Calculated properties

- Hf3Mn8Al (P3m1), neutral Al-on-Mn antisite (next to 6 Mn), 36-atom cell: PBEsol (remark: doubtful) cell spin magnetic moment 1.054 μ_B, maximum local spin moment 0.550 μ_B
- CrCdO6I (#149), neutral O monovacancy (V_O), supercell of 27 atoms: LDA (remark: not the ground state) cell spin magnetic moment 8.959 μ_B, maximum local spin moment 2.875 μ_B
- delafossite copper gallium oxide (#166), Re on the Ga site (Re_Ga), dopant: Re, 25%: r2SCAN (remark: doubtful: the moment doesn't fit the electron count, so bands are partly filled on this k-mesh) cell spin magnetic moment 2.139 μ_B, maximum local spin moment 1.328 μ_B
- Rh7Ni (#225), neutral Rh monovacancy (V_Rh) (next to 2 Ni and 10 Rh), supercell of 32 atoms: PBEsol (remark: doubtful) cell spin magnetic moment 6.275 μ_B
- Li3CuCl4 (#160), neutral Cl monovacancy (V_Cl) (site 3 of 4), supercell of 32 atoms: r2SCAN cell spin magnetic moment 1 μ_B, maximum local spin moment 0.040 μ_B
- magnesium metasilicate post-perovskite (#63), Nb on the Si site (Nb_Si), 1 in every 12 substituted: r2SCAN cell spin magnetic moment 1 μ_B
- beta-hafnium molybdate, Ta on the Hf site (Ta_Hf), 1 in every 4 substituted: r²SCAN+rVV10 cell spin magnetic moment 1 μ_B, maximum local spin moment 0.189 μ_B
- MgCu2SiS2Se2 (C2), N substituting for S, 1 in 8: r2SCAN (remark: doubtful) cell spin magnetic moment 0.078 μ_B, maximum local spin moment 0.021 μ_B
- wurtzite silicon carbide, Au on the Si site (Au_Si), 1 in every 36 substituted: MS-PBEl (remark: doubtful: the moment doesn't fit the electron count, so bands are partly filled on this k-mesh) cell spin magnetic moment 1.221 μ_B, maximum local spin moment 0.241 μ_B
- SrH12O6Cl2 (#150), Se on the Cl site (Se_Cl), 1 in every 4 substituted: TASK cell spin magnetic moment 0.996 μ_B, maximum local spin moment 0.567 μ_B
- Rb5CoTeO2 (#123), neutral Rb monovacancy (V_Rb) (10-fold site), supercell of 36 atoms: TASK cell spin magnetic moment 9 μ_B, maximum local spin moment 2.118 μ_B
- LiLa4Ti3O12 (P-1), neutral La-on-Ti antisite (site 2 of 3), 40-atom cell: PBEsol (remark: doubtful) cell spin magnetic moment 0.000 μ_B
- zircon-type scandium vanadate, Hf on the vanadium site (Hf_V), 1 in every 8 substituted: OFR2 cell spin magnetic moment 0.998 μ_B, maximum local spin moment 0.104 μ_B
- MnGaGe (#129), Cu on the Ge site (Cu_Ge), 1 in every 8 substituted: rVV10 (remark: doubtful) cell spin magnetic moment 14.63 μ_B
- Mg3MnN3 (#63), neutral Mn monovacancy (V_Mn), supercell of 28 atoms: LDA cell spin magnetic moment 1 μ_B, maximum local spin moment 0.830 μ_B
- α-zinc orthovanadate, Nb on the Zn site (Nb_Zn) (site 2 of 2), 1 in every 6 substituted: LDA+U cell spin magnetic moment 3 μ_B, maximum local spin moment 0.857 μ_B
- wolframite-type scandium tantalate (#13), Mo on the Ta site (Mo_Ta), 1 in every 4 substituted: r²SCAN+SOC cell spin magnetic moment 0.997 μ_B, maximum local spin moment 0.807 μ_B, maximum absolute m_orb over all atomic sites 0.050 μ_B
- Ca3AsP2 (#189), neutral Ca-on-As antisite defect (Ca_As), supercell of 36 atoms: DD-r²SCANH (remark: doubtful) cell spin magnetic moment 1 μ_B
- In7GaSe8, neutral In monovacancy (V_In) (site 3 of 3) in a sheet, supercell of 32 atoms: r²SCAN+D3(BJ) (remark: doubtful) cell spin magnetic moment 0.333 μ_B, maximum local spin moment 0.049 μ_B
- KLaFe2O6 (P4/mmm), neutral La vacancy, 40-atom cell: MS1 (remark: doubtful) cell spin magnetic moment 29.19 μ_B
- Mn2CoAl (F-43m), Sb substituting for Al, 1 in 8: r2SCAN cell spin magnetic moment 66 μ_B, maximum local spin moment 3.725 μ_B
- double perovskite LiLa2MoO6, S on the O site (S_O) (site 2 of 3), 1 in every 24 substituted: r2SCAN cell spin magnetic moment 4 μ_B, maximum local spin moment 0.558 μ_B
- molybdenum trioxide-II (#11), P on the Mo site (P_Mo), dopant: P, 12.5%: rVV10 cell spin magnetic moment 1 μ_B, maximum local spin moment 0.474 μ_B
- MgZnSnO4 (#8), neutral Mg monovacancy (V_Mg) (6-fold site), supercell of 28 atoms: PBEsol cell spin magnetic moment 1.998 μ_B, maximum local spin moment 0.596 μ_B
- V2Sn2S5Se3 (#6), As on the Se site (As_Se) (site 2 of 3), 1 in every 6 substituted: LDA cell spin magnetic moment 3.958 μ_B, maximum local spin moment 1.382 μ_B
- RbK3Au2P2 (#6), neutral P monovacancy (V_P) (site 1 of 2), supercell of 32 atoms: LDA (remark: doubtful) cell spin magnetic moment 0.211 μ_B, maximum local spin moment 0.025 μ_B
- In3TiGa5Sb9 (Cc), far pair: optPBE-vdW (remark: doubtful: the moment doesn't fit the electron count, so bands are partly filled on this k-mesh) cell spin magnetic moment 1.75 μ_B, maximum local spin moment 0.726 μ_B
- ReOCl4 (I4), neutral Cl vacancy, 30-atom cell: r2SCAN cell spin magnetic moment 6 μ_B, maximum local spin moment 0.693 μ_B
- monoclinic ZrO2 (P21/c), Ru substituting for Zr, 25% Ru: PBEsol cell spin magnetic moment 2 μ_B, maximum local spin moment 1.170 μ_B
- MgZn2S2Se (#8), neutral Zn monovacancy (V_Zn) (next to 2 S and 2 Se), supercell of 36 atoms: PBEsol (remark: doubtful: the moment doesn't fit the electron count, so bands are partly filled on this k-mesh) cell spin magnetic moment 1.226 μ_B, maximum local spin moment 0.166 μ_B
- cubic aluminum phosphide, Ni on the Al site (Ni_Al), 1 in every 27 substituted: HSE06 cell spin magnetic moment 3 μ_B, maximum local spin moment 1.379 μ_B
- pyrite-type platinum pernitride, Mo on the Pt site (Mo_Pt), 1 in every 16 substituted: r²SCAN+D3(BJ) (remark: doubtful: the moment doesn't fit the electron count, so bands are partly filled on this k-mesh) cell spin magnetic moment 2.438 μ_B, maximum local spin moment 1.605 μ_B